crystal & system & theory & remark & result \\
\hline
amorphous WO$_3$ surface bearing 4.1 OH groups per square nanometer, a model of the native oxide on W metal & reaction O-H* + HfCp2Me2 → O-Hf(C5H5)Me2* + CpH (HfCp2Me2 = bis(cyclopentadienyl)dimethylhafnium), 1.46 nm² slab cell, gas phase at 10 Pa & transition-state theory on rev-vdW-DF2//r2SCAN+rVV10 & this method missed its lab check on sticking probabilities; a higher saddle may lie on the way; an unconfirmed saddle; one patch of a glass that a learned potential made; with estimated vibrations & log10 of the first-order rate constant for reaction of the adsorbed species, in s⁻¹, at 250 °C 1.4 \\
amorphous SiO$_2$ surface with an OH density of 4.1 nm⁻² & reaction O-H* + Hf(NEtMe)4 → O-Hf(NEtMe)3* + HNEtMe (Hf(NEtMe)4 = tetrakis(ethylmethylamido)hafnium) at a full inhibitor layer of butylphosphonic acid (bound by BuPO3H2 + OH* → PC4H10O3* + H2O; 3.4 per nm²), less one molecule per cell,, 1.45 nm² slab cell, gas phase at 10 Pa & transition-state theory on HSE06-D3(BJ)//r2SCAN+rVV10 & not checked against measurements; an unconfirmed saddle; one patch of a glass that a learned potential made; the slab has a lower form; with estimated vibrations & log10 of the first-order rate constant for reaction of the adsorbed species, in s⁻¹, at 250 °C 4.5 \\
clean (0001) surface of cobalt & reaction HfCl4 → HfCl3* + Cl* at a full inhibitor layer of acetylacetone (enol) (bound by Hacac → C5H7O2* + ½ H2; 2.7 per nm²), 1.47 nm² slab cell, gas phase at 10 Pa & transition-state theory on optB88-vdW//r2SCAN+rVV10 & not checked against measurements; from a constrained structure, not a true saddle; the inhibitors move aside, over an unknown barrier; the top may be a constrained point on the way into the layer; with estimated vibrations & log10 of the first-order rate constant for reaction of the adsorbed species, in s⁻¹, at 250 °C 11.9 \\
β-Si3N4(0001) with 6.0 OH and 6.0 NH per nm² & reaction N-H* + HfI4 → N-HfI3* + HI, 1.50 nm² cell, gas at 10 Pa & transition-state theory on HSE06-D3(BJ)//r2SCAN+rVV10 & r2SCAN+rVV10 missed its lab check on sticking probabilities; includes a surface proton's move; other bonds change too; the saddle may be that of another motion; the slab has a lower form; with estimated vibrations & log10 of the first-order rate constant for reaction of the adsorbed species, in s⁻¹, at 250 °C -9.7 \\
clean (0001) surface of ruthenium & reaction [C4H9N]H* + HfCl4 → [C4H9N]HfCl3* + HCl at a full inhibitor layer of butylamine (bound by BuNH2 → C4H10N* + ½ H2; 2.5 per nm²), 1.57 nm² slab cell, gas phase at 10 Pa & transition-state theory on rev-vdW-DF2//r2SCAN+rVV10 & not checked against measurements; from a constrained structure, not a true saddle; the products lie above the transition state; with estimated vibrations & log10 of the first-order rate constant for reaction of the adsorbed species, in s⁻¹, at 250 °C -2.3 \\
clean (110) surface of tungsten & reaction Hf(NMe2)4 → Hf(NMe2)3* + NMe2* (Hf(NMe2)4 = tetrakis(dimethylamido)hafnium) at a full inhibitor layer of butanal (bound by butanal → C4H7O* + ½ H2; 4.0 per nm²), less one molecule per cell,, 1.48 nm² slab cell, gas phase at 10 Pa & transition-state theory on rev-vdW-DF2//r2SCAN+rVV10 & not checked against measurements; with estimated vibrations & log10 of the first-order rate constant for reaction of the adsorbed species, in s⁻¹, at 250 °C 3.8 \\
amorphous HfO$_2$ surface with an OH density of 6.7 nm⁻² & reaction O-H* + HfCp2Me2 → O-Hf(C5H5)2Me* + CH4 (HfCp2Me2 = bis(cyclopentadienyl)dimethylhafnium) at a full inhibitor layer of aniline (bound by aniline + OH* → C6H6N* + H2O; 4.2 per nm²), 1.19 nm² slab cell, gas phase at 10 Pa & transition-state theory on HSE06-D3(BJ)//r2SCAN+rVV10 & not checked against measurements; from a constrained structure, not a true saddle; one patch of a glass that a learned potential made; with estimated vibrations & log10 of the first-order rate constant for reaction of the adsorbed species, in s⁻¹, at 250 °C -45.3 \\
bare TiN(100) & reaction [C2H5O]* + Ru(dmbd)(CO)3 → [C2H5O]Ru(dmbd)(CO)2* + CO (Ru(dmbd)(CO)3 = tricarbonyl(2,3-dimethylbutadiene)ruthenium) at a full inhibitor layer of ethanol (bound by EtOH → C2H5O* + ½ H2; 6.7 per nm²), less one molecule per cell,, 1.78 nm² cell, gas at 10 Pa & transition-state theory on optB88-vdW//r2SCAN+rVV10 & not checked against measurements; a higher saddle may lie on the way; an unconfirmed saddle; its electronic state is in doubt; with estimated vibrations & log10 of the first-order rate constant for reaction of the adsorbed species, in s⁻¹, at 250 °C -13.8 \\
amorphous Al2O3 with 7.2 OH per nm² & reaction CoCp(CO)2 → Co(CO)2* + C5H5* (CoCp(CO)2 = dicarbonyl(cyclopentadienyl)cobalt), 1.11 nm² cell, gas at 10 Pa & transition-state theory on HSE06-D3(BJ)//r2SCAN+rVV10 & r2SCAN+rVV10 missed its lab check on sticking probabilities; a higher saddle may lie on the way; includes a surface proton's move; one patch of a glass that a learned potential made; other bonds change too; the saddle covers only part of the step; the slab has a lower form; with estimated vibrations & log10 of the first-order rate constant for reaction of the adsorbed species, in s⁻¹, at 250 °C -6.5 \\
clean (110) surface of molybdenum & reaction MoO2Cl2 → MoO2Cl* + Cl* at a full inhibitor layer of N,N-dimethylaniline (bound by PhNMe2 → C8H10N* + ½ H2; 2.0 per nm²), less one molecule per cell,, 1.54 nm² slab cell, gas phase at 10 Pa & transition-state theory on rev-vdW-DF2//r2SCAN+rVV10 & not checked against measurements; a lower path may exist; from a constrained structure, not a true saddle; its electronic state is in doubt; the top may be a constrained point on the way into the layer; with estimated vibrations & log10 of the first-order rate constant for reaction of the adsorbed species, in s⁻¹, at 400 °C -12.7 \\
clean (111) surface of copper & reaction [C4H10O3P]* + Ru(tmm)(CO)3 → [C4H10O3P]Ru(tmm)(CO)2* + CO (Ru(tmm)(CO)3 = tricarbonyl(trimethylenemethane)ruthenium) at a full inhibitor layer of butylphosphonic acid (bound by BuPO3H2 → PC4H10O3* + ½ H2; 5.4 per nm²), 1.48 nm² slab cell, gas phase at 10 Pa & transition-state theory on rev-vdW-DF2//r2SCAN+rVV10 & not checked against measurements; from a constrained structure, not a true saddle; with estimated vibrations & log10 of the first-order rate constant for reaction of the adsorbed species, in s⁻¹, at 250 °C -41.0 \\
amorphous Ta$_2$O$_5$ surface with an OH density of 4.7 nm⁻² & reaction O-H* + MoO2(acac)2 → O-MoO(OH)(acac)2* (MoO2(acac)2 = bis(acetylacetonato)dioxomolybdenum), 1.27 nm² slab cell, gas phase at 10 Pa & transition-state theory on optB88-vdW//r2SCAN+rVV10 & r2SCAN+rVV10 missed its lab check on sticking probabilities; one patch of a glass that a learned potential made; the slab has a lower form; with estimated vibrations & log10 of the first-order rate constant for reaction of the adsorbed species, in s⁻¹, at 250 °C 3.0 \\